## InSb (indium antimonide)
OFR2 results
enthalpy of formation: -0.18 eV/atom
experiment: formation enthalpy = -30.5 kJ/mol (cubic, 298 K)

## Ag7AuCd2Sb (Cm, monoclinic)
MACE-MPA-0 (machine-learned potential) results
enthalpy of formation: -0.05 eV/atom

## Y2Ni4AlSi3 (P-4m2)
BEEF-vdW results
enthalpy of formation: -0.80 eV/atom

## Nb3Sb (Pm-3n)
PET-MAD-S 1.6 (machine-learned potential) results
enthalpy of formation: -0.36 eV/atom

## TiSiO4 (titanium orthosilicate) (P21, monoclinic)
hybrid DFT (HSE06) results
enthalpy of formation: -3.07 eV/atom

## CdMg2ZnS4 (P3m1, trigonal), P3m1 order with 10% unlike pairs
BLYP results
remark: doubtful: it includes the strain energy of another functional's geometry
enthalpy of formation: -1.18 eV/atom

## Co2NiGe (P4/mmm, tetragonal)
MACE-MPA-0 (machine-learned potential) results
remark: doubtful: it relaxed to a cell whose proportions differ from the given one's by over 8%
enthalpy of formation: -0.12 eV/atom

## Mg2ZnO3 (P-3m1, trigonal)
DFT (LDA) results
remark: doubtful: it includes the strain energy of another functional's geometry
enthalpy of formation: -2.42 eV/atom

## CrAg3 (I4/mmm, tetragonal)
mBEEF results
remark: doubtful: it includes the strain energy of another functional's geometry
enthalpy of formation: 0.14 eV/atom

## Pd3TeS3Se2 (P3m1, trigonal)
r2SCAN+D3(BJ) results
enthalpy of formation: -0.31 eV/atom

## BaSrCa2Zn4Si4 (C2/m, monoclinic)
DFT (r2SCAN) results
enthalpy of formation: -0.50 eV/atom

## AgCu3Al3 (I4mm, tetragonal)
MACE-MPA-0 (machine-learned potential) results
enthalpy of formation: -0.10 eV/atom

## InB4N3P2 (R3m, rhombohedral)
DFT-PBEsol results
enthalpy of formation: -0.16 eV/atom

## LiMgPdSn (P4222)
DFT (r2SCAN) results
enthalpy of formation: -0.53 eV/atom

## GaBPAs (R3m, rhombohedral)
hybrid DFT (HSE06) results
enthalpy of formation: -0.19 eV/atom

## Zn2SeO (P-4m2, tetragonal)
LAK results
enthalpy of formation: -1.21 eV/atom

## NpSn3 (Pm-3m, cubic)
optPBE-vdW results
enthalpy of formation: -0.15 eV/atom

## GeMgSe2 (Cmc21, orthorhombic)
DFT-PBEsol results
enthalpy of formation: -0.63 eV/atom

## Sn2MoSe2Te4 (P3m1, trigonal)
rVV10 results
enthalpy of formation: -0.02 eV/atom

## Hg3S2Se (P63mc, hexagonal)
DFT (r2SCAN) results
remark: doubtful
enthalpy of formation: -0.20 eV/atom

## Ag2GeSiTe4 (Fmm2, orthorhombic)
mBEEF results
remark: doubtful: it includes the strain energy of another functional's geometry
enthalpy of formation: -0.07 eV/atom

## Ga3S4 (C2/m)
DFT-PBEsol results
enthalpy of formation: -0.55 eV/atom

## K2LiMnH6 (P-3m1, trigonal)
hybrid DFT (HSE06) results
remark: doubtful: it includes the strain energy of another functional's geometry
enthalpy of formation: -0.22 eV/atom

## Cu3ZnAl2 (Imma)
SevenNet-l3i5 (machine-learned potential) results
remark: doubtful: it relaxed to a cell whose proportions differ from the given one's by over 8%
enthalpy of formation: -0.18 eV/atom

## Au6InGe (I4/mmm, tetragonal)
DFT-PBEsol results
enthalpy of formation: -0.06 eV/atom

## Ac2Y4O8IBr (I4/mmm)
DFT (r2SCAN) results
enthalpy of formation: -3.48 eV/atom

## NbMo2PtTe8 (P2/m, monoclinic)
r2SCAN+rVV10 results
enthalpy of formation: -0.18 eV/atom

## BaLuCuS2Te (Cmcm)
WC results
remark: doubtful: it includes the strain energy of another functional's geometry
enthalpy of formation: -1.57 eV/atom

## Zr2PdNiSi4 (Pm, monoclinic)
DFT (r2SCAN) results
enthalpy of formation: -0.43 eV/atom

## SrAuGa (Pnma)
DFT (r2SCAN) results
enthalpy of formation: -0.71 eV/atom

## In2Al3As3P2 (Imm2, orthorhombic)
PET-MAD-S 1.6 (machine-learned potential) results
enthalpy of formation: -0.53 eV/atom

## Ca2Al2Se3Te2 (P-3m1, trigonal)
rev-vdW-DF2 results
enthalpy of formation: -1.24 eV/atom